Li₂KF₃ [Immm] ((010) in-plane biaxial strain of -1.6%) was studied in evGW0@PBEsol, where its calculated bandgap energy equals 11.85 eV.
Within MACE-MPA-0 (machine-learned potential), Hf2SnPtS8 [C2/m] is found to have a K_0 of 44 GPa.
Within optB86b-vdW, NiCuAl [Imm2] (on the lattice of PtCuAl) is found to have a density of states N(E) averaged over approximately E_F ± 0.2 eV of 0.499 states/eV per atom and an average Fermi velocity of 6.126 10⁵ m/s.
BaGe2 [P-3m1] was studied in r2SCAN+rVV10, where its density of states N(E) averaged over approximately E_F ± 0.2 eV equals 0.106 states/eV per atom.
CaZn4O5 [C2/m] was studied in PBEsol+D3(BJ) (remark: doubtful: it includes the strain energy of another functional's geometry), where its formation energy from the elements equals -1.75 eV atom⁻¹.
AlIr₄Ti₅ [P4/mmm] was studied in vdW-DF, where its density of states N(E) averaged over approximately E_F ± 0.2 eV equals 1.059 states/eV per atom.
CsCl-type YMg was studied in LDA, where its c44 equals 41.94 GPa and its Voigt-Reuss-Hill Poisson ratio ν_VRH equals 0.293. In the lab, it shows a C44 of 39 GPa.
Within r2SCAN+D3(BJ), Sn₃NbS₈ [P-3m1] (pressure: 2 GPa) is found to have a density of states N(E) averaged over approximately E_F ± 0.4 eV of 0.287 states/eV per atom.
AgYPd2 [P4/mmm] was studied in HSE06, where its c13 equals 69.29 GPa, its c33 equals 178.8 GPa, its c44 equals 44.05 GPa and its Voigt-Reuss-Hill Poisson ratio ν_VRH equals 0.339.
Within mBEEF, Ag₂Ni₂CaSrSi₄ [C222] is found to have a V/N of 17.5 Å³ per atom.
Within SCAN+rVV10, Zn₂Cd₄SeS₃Te₂ [C2] (remark: doubtful) is found to have a hole effective mass (harmonic mean over directions) of 0.592 m_0.
CdZnMg₂Se₄ [Cm] was studied in PET-OMat-S (machine-learned potential), where its K_0 equals 47 GPa.